[r²SCAN] Zr3Zn [Pm-3n]: theoretical energy band gap = 0.00 eV
[r2SCAN+rVV10] TlIn7P8 [F-43m]: theoretical energy band gap = 0.69 eV
[HSEsol] PbCu12Cd6Ge5Te24 [C2]: theoretical energy band gap = 0.52 eV
[r²SCAN] Y3Pd20Ge6 [Fm-3m]: formation energy per atom = -0.68 eV/atom
[r²SCAN] Hf8O15 [P1]: ε_elec from r2SCAN = 5.39
[r²SCAN] Cs3BiV2O8 [P-3m1]: shear modulus G = 19 GPa, Young modulus = 50 GPa
[DD-r2SCANH with spin-orbit coupling] YIn3S6 [P21/m]: offset of the lowest direct gap above the band gap computed with DD-r²SCANH = 0.19 eV
[r²SCAN] LaPaNi2Si2 [P-3m1], (10-13) facet, spin-restricted: γ_surf = 1.44 J/m^2
[r²SCAN] TlCu6Pd25S14 [Cm]: formation energy per atom = -0.30 eV/atom
[r²SCAN] Ta5Cu3 [I4/mcm]: magnetic moment per atom = 0.00 Bohr magnetons per atom
[r2SCAN+rVV10] Bi6ThTcO8(NO3)8 [Cm] (remark: the magnetic order is undecided): largest local moment = 3.48 μB, volume magnetization μ_0M = 0.09 T, E(lowest non-FM order) − E(FM) = 0.0 meV per magnetic atom
[r²SCAN] V2In2N [R-3m]: volume per atom = 16.0 Å3/atom
[r²SCAN] AcAl2 [P6/mmm]: magnetic moment per atom = 0.00 Bohr magnetons per atom
[r²SCAN] NaCu3Sn2O6 [C2/m]: volume per atom = 13.2 Å3/atom
[r²SCAN] Nd5NSe4 [C2/m], (11-1) facet: γ_surf = 0.74 J/m^2
[HSE] CsAlSi3P4 [P21/m]: theoretical E_g (direct) = 2.28 eV, theoretical band gap including spin-orbit coupling = 2.08 eV
[r2SCAN+rVV10] YCdAsSe [C2/m], (001) facet: γ_surf = 0.71 J/m^2
[r²SCAN] WMo2Ni3Pd3 [Pmmn]: theoretical energy band gap = 0.00 eV
[r²SCAN] La4HfIr3O14 [R-3m], (10-11) surface: γ_surf = 1.12 J/m^2
[r²SCAN] Ga23Sn2As23 [Pmm2]: crystal density = 5.30 g/cm^3, energy above the lowest-energy combination of other phases = 33 meV atom⁻¹, cohesive energy = 3.27 eV/atom
[r2SCAN+rVV10] RhPdZnIn [F-43m], (331) facet: γ_surf = 1.67 J/m^2
[r²SCAN] TlAl3Mo3O11 [P63mc]: volume per atom = 10.6 Å3/atom
[r²SCAN] HfGaAlGe [I-4m2]: volume per atom = 16.9 Å3/atom
[r²SCAN] YbIr2Ge2 [P4/nmm]: volume per atom = 17.8 Å3/atom
[r²SCAN] Y2Pd5Si2 [P4/mmm], (103) facet: γ_surf = 1.45 J/m^2
[r²SCAN] FeB-type YCu [Pnma]: volume per atom = 21.5 Å3/atom
[r²SCAN] TiW4N6 [C2221]: magnetic moment per atom = 0.00 Bohr magnetons per atom
[r²SCAN] CoNiSi [Pnma]: magnetic moment per atom = 0.21 Bohr magnetons per atom
[r2SCAN+rVV10] SrIn2As2 [P63/mmc]: theoretical energy band gap = 0.10 eV
[DD-r2SCANH with spin-orbit coupling] SnTa2O6 [C2/c]: theoretical energy band gap = 3.47 eV
[r²SCAN] B27 iron monoboride: formation energy per atom = -0.25 eV/atom; vs measured: formation enthalpy = -71.2 kJ/mol (orthorhombic)
[the Bethe-Salpeter equation (on r2SCAN's bands)] Mg3RuO4 [I-43m], gap: HSE06: BSE-calculated electron–hole binding energy of the lowest-lying spin-singlet exciton = 2.075 eV, energy difference ΔE between the first non-dark singlet state and the lowest singlet state = 9 meV, exciton singlet–triplet splitting = 531.7 meV